Relaxed structures from a DFT study of the reaction O-H* + Co(EtCp)2 → O-Co(EtCp)* + EtCpH (first ligand exchange) on α-cristobalite SiO2(101) with 4.9 single silanols per nm²

They can include metastable forms and reference structures, such as a clean host or a free molecule. Learned potentials proposed many of the starting structures, and made any amorphous part.

A slab (C7CoH24O64Si32, net moment 1 μB), relaxed in r2SCAN+rVV10 with the first 40 atoms held:
128
Lattice="12.8567 0 0 -2.0524 12.6918 0 0 0 27.5" pbc="T T F"
H 7.08 2.814 6
H 3.353 5.987 6
H -0.375 9.16 6
H 8.755 12.333 6
H 1.73 0.184 6.474
H 10.859 3.357 6.474
H 7.132 6.53 6.474
H 3.405 9.703 6.474
O 5.86 1.102 7.332
O 2.133 4.275 7.332
O 11.262 7.448 7.332
O 7.535 10.621 7.332
Si 6.589 2.542 7.355
Si 2.862 5.715 7.355
Si -0.866 8.888 7.355
Si 8.264 12.061 7.355
Si 2.254 0.295 7.843
O 9.267 0.518 7.773
Si 11.383 3.467 7.843
O 5.539 3.691 7.773
Si 7.656 6.64 7.843
O 1.812 6.864 7.773
Si 3.929 9.813 7.843
O 10.941 10.037 7.773
O 0 2.816 7.898
O 9.129 5.989 7.898
O 5.402 9.162 7.898
O 1.675 12.335 7.898
Si 5.232 0.017 8.345
O 2.383 1.84 8.29
Si 1.505 3.19 8.345
O 11.512 5.013 8.29
Si 10.634 6.363 8.345
O 7.785 8.186 8.29
Si 6.907 9.536 8.345
O 4.058 11.358 8.29
O 7.806 2.577 8.414
O 4.078 5.75 8.414
O 0.351 8.923 8.414
O 9.481 12.096 8.414
Si 9.104 1.719 8.854
O 10.406 2.675 8.864
Si 5.377 4.89 8.854
O 6.679 5.847 8.864
Si 1.652 8.067 8.857
O 2.956 9.018 8.862
Si 10.781 11.238 8.852
O -0.778 12.197 8.862
O 5.277 0.7 9.796
O 1.515 3.817 9.834
O 10.646 6.998 9.828
O 6.905 10.172 9.83
O 5.179 4.308 10.349
O 10.588 10.661 10.348
O 8.916 1.147 10.358
O 1.472 7.514 10.366
O 1.713 11.704 11.093
Si 4.534 0.43 11.196
O -0.012 2.222 11.267
Si 0.835 3.605 11.278
O 9.156 5.363 11.25
Si 9.958 6.771 11.263
O 5.459 8.521 11.282
Si 6.239 9.939 11.277
O 3.514 1.643 11.495
O -0.132 4.858 11.601
O 8.951 7.994 11.585
O 5.214 11.146 11.618
Si 9.361 1.37 11.9
Si 5.615 4.51 11.896
Si 1.91 7.782 11.907
Si 11.071 10.896 11.879
O -0.312 10.317 12.139
O 10.822 0.762 12.195
O 7.097 3.931 12.165
O 3.367 7.154 12.214
O -1.703 12.47 12.228
O 5.698 0.483 12.328
O 9.468 2.937 12.268
O 5.71 6.078 12.268
O 2.035 9.345 12.259
Si 12.375 1.148 12.395
O 1.98 3.574 12.423
Si 8.642 4.319 12.387
O 11.107 6.791 12.403
Si 4.928 7.48 12.416
O 7.409 9.983 12.398
Si 1.242 10.763 12.355
Si 3.306 2.686 12.72
Si -0.398 5.969 12.75
Si 8.737 9.118 12.733
Si 4.945 12.317 12.697
O 8.289 0.582 12.836
O 4.566 3.701 12.826
O 0.836 7.01 12.85
O 10.011 10.108 12.827
O 1.586 11.591 13.669
O 8.882 5.002 13.85
O -0.221 1.792 13.87
O 5.218 8.126 13.885
H 3.28 0.902 14.059
O 3.016 1.841 14.079
H 0.693 1.734 14.183
H 9.789 4.958 14.18
O -0.728 5.24 14.17
H 6.146 8.105 14.161
O 8.395 8.394 14.156
O 4.554 11.612 14.15
H -0.31 4.391 14.344
H 8.776 7.522 14.31
H 5.155 10.917 14.445
H -0.057 9.245 14.78
Co 2.738 11.016 15.042
H -0.563 11.709 15.064
H 2.435 8.201 15.356
H 10.896 10.686 15.414
C -0.958 10.954 15.746
C -0.055 9.727 15.764
C 2.473 9.13 15.906
C 1.359 9.996 16.168
H 4.635 9.366 16.33
C 3.63 9.752 16.416
H -0.464 8.98 16.456
H -1.044 11.4 16.739
C 1.852 11.13 16.907
C 3.248 10.989 17.049
H 1.262 11.97 17.239
H 3.917 11.692 17.521

A slab (C7CoH24O64Si32, net moment 3 μB), relaxed in r2SCAN+rVV10 with the first 40 atoms held:
128
Lattice="12.8567 0 0 -2.0524 12.6918 0 0 0 27.5" pbc="T T F"
H 7.08 2.814 6
H 3.353 5.987 6
H -0.375 9.16 6
H 8.755 12.333 6
H 1.73 0.184 6.474
H 10.859 3.357 6.474
H 7.132 6.53 6.474
H 3.405 9.703 6.474
O 5.86 1.102 7.332
O 2.133 4.275 7.332
O 11.262 7.448 7.332
O 7.535 10.621 7.332
Si 6.589 2.542 7.355
Si 2.862 5.715 7.355
Si -0.866 8.888 7.355
Si 8.264 12.061 7.355
Si 2.254 0.294 7.843
O 9.266 0.518 7.774
Si 11.383 3.467 7.843
O 5.539 3.691 7.774
Si 7.656 6.64 7.843
O 1.812 6.864 7.774
Si 3.929 9.813 7.843
O 10.942 10.037 7.774
O 0 2.816 7.898
O 9.129 5.989 7.898
O 5.402 9.162 7.898
O 1.675 12.335 7.898
Si 5.232 0.017 8.345
O 2.383 1.84 8.29
Si 1.505 3.19 8.345
O 11.512 5.013 8.29
Si 10.634 6.363 8.345
O 7.785 8.186 8.29
Si 6.907 9.536 8.345
O 4.058 11.358 8.29
O 7.806 2.577 8.414
O 4.078 5.75 8.414
O 0.351 8.923 8.414
O 9.48 12.096 8.414
Si 9.105 1.72 8.852
O 10.407 2.676 8.864
Si 5.376 4.889 8.855
O 6.679 5.847 8.865
Si 1.652 8.067 8.858
O 2.957 9.018 8.862
Si 10.779 11.238 8.851
O -0.777 12.194 8.863
O 5.284 0.68 9.807
O 1.517 3.821 9.831
O 10.649 7.001 9.826
O 6.908 10.168 9.832
O 5.18 4.302 10.348
O 10.564 10.663 10.344
O 8.922 1.147 10.354
O 1.471 7.522 10.37
O 1.716 11.689 11.113
Si 4.547 0.41 11.211
O 9.16 5.36 11.239
O 0.017 2.203 11.262
Si 0.845 3.597 11.277
Si 9.962 6.768 11.261
O 5.459 8.516 11.279
Si 6.243 9.932 11.278
O 3.532 1.627 11.509
O -0.135 4.838 11.609
O 8.952 7.986 11.587
O 5.227 11.143 11.623
Si 9.379 1.375 11.891
Si 5.623 4.503 11.894
Si 1.911 7.774 11.913
Si 11.057 10.882 11.873
O -0.33 10.277 12.094
O 10.838 0.761 12.182
O 7.107 3.923 12.155
O 3.37 7.15 12.209
O -1.694 12.452 12.236
O 9.488 2.942 12.258
O 5.715 6.07 12.262
O 2.028 9.336 12.288
O 5.699 0.441 12.358
Si 12.392 1.137 12.393
O 1.998 3.575 12.414
Si 8.651 4.317 12.379
O 11.112 6.783 12.399
Si 4.932 7.471 12.412
O 7.407 9.969 12.404
Si 1.207 10.742 12.354
Si 3.316 2.68 12.723
Si 8.735 9.105 12.739
Si 4.977 12.31 12.712
O 8.305 0.597 12.828
O 4.581 3.69 12.83
Si -0.398 5.956 12.752
O 0.841 6.99 12.85
O 10.004 10.1 12.829
O 1.481 11.559 13.695
O 8.887 5.002 13.84
O -0.21 1.786 13.866
O 5.218 8.113 13.882
H 3.229 0.895 14.057
O 3.013 1.845 14.085
H 0.702 1.734 14.183
H 9.792 4.955 14.176
O -0.738 5.237 14.175
H 6.143 8.091 14.166
O 8.397 8.378 14.16
O 4.639 11.618 14.181
H 8.776 7.506 14.313
H -0.313 4.394 14.364
H 5.267 10.955 14.492
H -0.124 8.918 14.842
Co 2.699 10.973 15.013
H -0.735 11.344 15.183
H 2.418 8.039 15.301
H 10.767 10.261 15.526
C -0.143 9.369 15.841
C 2.416 8.947 15.887
C -1.093 10.56 15.854
H 4.578 9.236 16.332
C 1.262 9.692 16.25
C 3.562 9.593 16.42
H -0.528 8.587 16.507
H -1.185 10.985 16.855
C 1.706 10.832 16.975
C 3.125 10.772 17.092
H 1.077 11.616 17.368
H 3.748 11.477 17.623

A slab (C7CoH24O64Si32, net moment 3 μB), relaxed in r2SCAN+rVV10 with the first 40 atoms held:
128
Lattice="12.8567 0 0 -2.0524 12.6918 0 0 0 27.5" pbc="T T F"
H 7.08 2.814 6
H 3.353 5.987 6
H -0.375 9.16 6
H 8.755 12.333 6
H 1.73 0.184 6.474
H 10.859 3.357 6.474
H 7.132 6.53 6.474
H 3.405 9.703 6.474
O 5.86 1.102 7.332
O 2.133 4.275 7.332
O 11.262 7.448 7.332
O 7.535 10.621 7.332
Si 6.589 2.542 7.355
Si 2.862 5.715 7.355
Si -0.866 8.888 7.355
Si 8.264 12.061 7.355
Si 2.254 0.295 7.843
O 9.267 0.518 7.773
Si 11.383 3.467 7.843
O 5.539 3.691 7.773
Si 7.656 6.64 7.843
O 1.812 6.864 7.773
Si 3.929 9.813 7.843
O 10.941 10.037 7.773
O 0 2.816 7.898
O 9.129 5.989 7.898
O 5.402 9.162 7.898
O 1.675 12.335 7.898
Si 5.232 0.017 8.345
O 2.383 1.84 8.29
Si 1.505 3.19 8.345
O 11.512 5.013 8.29
Si 10.634 6.363 8.345
O 7.785 8.186 8.29
Si 6.907 9.536 8.345
O 4.058 11.358 8.29
O 7.806 2.577 8.414
O 4.078 5.75 8.414
O 0.351 8.923 8.414
O 9.481 12.096 8.414
Si 9.105 1.718 8.849
O 10.406 2.675 8.864
Si 5.377 4.892 8.856
O 6.681 5.845 8.865
Si 1.648 8.066 8.851
O 2.954 9.017 8.865
Si 10.782 11.24 8.852
O -0.774 12.196 8.863
O 5.269 0.669 9.815
O 1.543 3.826 9.826
O 10.632 6.989 9.833
O 6.919 10.165 9.83
O 8.916 1.122 10.337
O 1.423 7.503 10.349
O 5.177 4.333 10.361
O 10.611 10.677 10.356
O 0.057 2.172 11.22
O 1.8 11.645 11.202
Si 4.61 0.387 11.251
Si 0.867 3.575 11.262
O 9.191 5.362 11.311
Si 9.99 6.773 11.297
O 5.496 8.492 11.277
Si 6.277 9.915 11.286
O 3.558 1.568 11.587
O -0.137 4.789 11.6
O 8.996 7.994 11.647
O 5.238 11.103 11.635
Si 9.39 1.337 11.869
Si 5.648 4.506 11.902
Si 1.935 7.678 11.874
Si -1.76 10.898 11.886
O 3.405 7.042 12.039
O 10.866 0.733 12.122
O 7.119 3.883 12.124
O -0.286 10.287 12.132
O 9.504 2.907 12.228
O 5.755 6.059 12.337
O 2.076 9.238 12.286
O -1.64 12.467 12.261
O 5.762 0.417 12.377
Si 12.405 1.133 12.359
O 2.018 3.55 12.402
Si 8.66 4.276 12.394
O 11.176 6.775 12.395
Si 4.932 7.445 12.383
O 7.444 9.944 12.401
Si 1.267 10.633 12.357
Si 3.342 2.683 12.741
O 8.349 0.555 12.824
O 4.607 3.686 12.837
Si -0.37 5.903 12.756
O 0.903 6.898 12.845
Si 8.788 9.129 12.795
O 10.05 10.137 12.843
Si 5.024 12.234 12.782
O -0.25 1.834 13.825
O 1.517 11.355 13.806
O 8.801 4.852 13.904
O 5.144 8.066 13.871
H 4.942 8.998 14.019
H 2.437 11.321 14.107
H 3.273 0.989 14.187
H 0.65 1.794 14.174
O 3.039 1.926 14.157
H -0.44 4.234 14.238
H 9.681 5.109 14.205
O -0.693 5.162 14.168
O 4.74 11.536 14.202
O 8.651 8.49 14.273
H 7.855 7.982 14.454
H 9.542 2.177 14.769
H 6.913 2.71 14.846
C 6.979 2.094 15.732
Co 4.843 12.536 15.731
C 9.571 1.877 15.818
H 10.184 0.973 15.872
C 8.183 1.586 16.288
H 4.84 1.821 16.294
H 11.231 3.192 16.282
C 5.881 1.609 16.489
C 10.221 2.99 16.643
H 9.64 3.911 16.572
C 7.823 0.769 17.4
C 6.398 0.786 17.532
H 10.285 2.713 17.696
H 8.516 0.249 18.045
H 5.823 0.293 18.302
